Calculated properties

[DFT (r2SCAN)] PrTmCo2O6 in R3: volume = 10.5 Å³ per atom
[DFT (PBEsol)] Sr2Ag3Sb in P-6m2: resistivity at 300 K = 28.9 μΩ cm